First-principles data

Formula; System; Method; Remark; Result
Ca-substituted m-phase Hf0.25Zr0.75O2 (P21/c) with a Ca cation fraction of 6.25% and a compensating O-vacancy fraction of 3.12%; cell and ions relaxed to zero stress, single Zr23Hf7Ca2O62 SQS cell; r2SCAN+rVV10; -; "ECN(Ca) 5.8; average bond length of Ca 2.279 Å; ECN(Zr) 6.5; average bond length of Zr 2.134 Å; ECN(Hf) 6.7; average bond length of Hf 2.129 Å"
perovskite SrTiO3/CaTiO3 (110) superlattice; 3 and 1 cation planes in turn, stress-free, space group Pnc2; r2SCAN+rVV10; not checked against measurements; "effective co-ordination number of calcium 8.3; maximum deviation of calcium from its ideal crystallographic position 0.34 Å; average Ti bond length 1.947 Å; smallest nearest-neighbor distance around Ti 1.849 Å; effective co-ordination number of titanium 5.8; maximum deviation of titanium from its ideal crystallographic position 0.13 Å"